With HISS, we obtain for interstitial O near the interface of amorphous HfO2 on amorphous In3GaZn2O8 (0.5 Å into the amorphous In3GaZn2O8 from interface 2, bonded to 1 Hf + 1 O + 2 Zn at charge 0, bonded to 2 Hf + 1 Zn at charge -2) (remark: one site in one model; shallow levels aren't counted; includes a wider rearrangement of the stack; the defect moves or rebonds away from this site) a stable charge state at the VBM of amorphous In3GaZn2O8 of 0.00 e and a stable charge q with the Fermi energy at the amorphous In3GaZn2O8 conduction-band edge of -2 e. With r2SCAN, we obtain for nitrogen substituting for oxygen near the interface of amorphous Al2O3 on amorphous In3GaZn2O8 (6.9 Å into the a-In3GaZn2O8 from interface 1) (remark: one site in one model; shallow levels aren't counted; includes a wider rearrangement of the stack; a more oxidized form may be more stable) a stable charge state at the VBM of amorphous In3GaZn2O8 of 5 e and a stable charge q with the Fermi energy at the amorphous In3GaZn2O8 conduction-band edge of -1 e.